First-principles data

cubic NbC, +0.8% (001) biaxial strain
functional: optB88-vdW
density of states within about 0.2 eV of the Fermi energy: 0.389 states/eV per atom
Fermi velocity averaged over the Fermi surface: 7.734 10⁵ m/s
strain energy: 3.133 meV/atom
average in-plane stress (tensile positive): 5.463 GPa

PdPtSi2 (space group No. 31)
functional: PBE
density of states within about 0.2 eV of the Fermi energy: 0.260 states/eV per atom

CdGeP2 (space group No. 160), -3% (0001) biaxial strain
functional: LDA
density of states within about 0.2 eV of the Fermi energy: 0.288 states/eV per atom
strain energy: 15.11 meV/atom
average in-plane stress (tensile positive): -3.757 GPa

Mo6GaAs (space group Pm-3), on the lattice of Mo6GaSb
functional: WC
density of states within about 0.2 eV of the Fermi energy: 0.511 states/eV per atom

cubic perovskite BaMoO3
functional: PBEsol
density of states within about 0.2 eV of the Fermi energy: 0.368 states/eV per atom

SnPdSe4 (space group P2/m)
functional: rev-vdW-DF2
density of states within about 0.2 eV of the Fermi energy: 0.256 states/eV per atom

BaPd5 (space group P6/mmm), +2.25% shear strain between [11-20] and [1-100]
functional: optB88-vdW
density of states within about 0.2 eV of the Fermi energy: 0.873 states/eV per atom

Fe6GaAs (space group P-6m2), spins ferromagnetic
functional: SCAN
density of states within about 0.2 eV of the Fermi energy: 0.549 states/eV per atom
DOS spin polarization near E_F: -38.61 %
largest on-site spin moment: 2.614 Bohr magnetons

TaZrS4 (space group No. 187), lattice fixed to that of TaMoS4
functional: PBE+D3(BJ)
density of states within about 0.2 eV of the Fermi energy: 0.410 states/eV per atom

famatinite-type Cu3AsSe4, -0.75% (100) biaxial strain
functional: PW91
density of states within about 0.2 eV of the Fermi energy: 0.420 states/eV per atom

HfTiB4 (space group No. 191), ε_[0001] = +1.2%, uniaxial
functional: r²SCAN
density of states within about 0.2 eV of the Fermi energy: 0.117 states/eV per atom
strain energy: 1.637 meV/atom
uniaxial stress σ (positive in tension): 4.939 GPa

AgAu3 (space group No. 221), lattice fixed to that of CuAu3
functional: PBEsol
remark: doubtful
density of states within about 0.2 eV of the Fermi energy: 0.243 states/eV per atom

GeSiCSn (space group No. 156)
functional: r²SCAN
density of states within about 0.2 eV of the Fermi energy: 0.405 states/eV per atom
Fermi velocity averaged over the Fermi surface: 7.928 10⁵ m/s

B2NSb (space group No. 164)
functional: LDA
density of states within about 0.2 eV of the Fermi energy: 0.244 states/eV per atom

Ga2TeS (space group No. 123), at a pressure of 2 GPa
functional: PBEsol
density of states within about 0.2 eV of the Fermi energy: 0.307 states/eV per atom
Fermi velocity averaged over the Fermi surface: 9.657 10⁵ m/s

Fe3CoB2 (space group No. 42)
functional: PBE
density of states within about 0.2 eV of the Fermi energy: 0.733 states/eV per atom
DOS spin polarization near E_F: -16.47 %
largest on-site spin moment: 1.924 Bohr magnetons